compound; case; theory; remark; isotropic ¹¹⁵In hyperfine coupling [MHz]; principal ¹¹⁵In hyperfine value (smallest in size) [MHz]; principal ¹¹⁵In hyperfine value (middle in size) [MHz]; principal ¹¹⁵In hyperfine value (largest in size) [MHz]
InGaZnO4 (amorphous); "In atom (neighbours O at 2.08, 2.19, 2.21, 2.22, 2.30 and 2.33 Å; nearest metal Ga at 2.96 Å; 6.39 Å from the defect) at an O vacancy holding one H (charge 0; as H on metal; the missing O was bonded to 1 In and 3 Zn; nearest metals Zn at 1.7 Å, Zn at 1.9 Å, Zn at 2.6 Å, In at 2.7 Å and Ga at 3.2 Å)"; r2SCAN meta-GGA; "not checked against measurements; a learned potential made the glass; this method's Ga and In couplings were 30 to 70% too small in two measured radicals; the isotropic part lacks core polarization; this form is never the stable one in HSE06"; 28.8; 28.3; 28.3; 29.7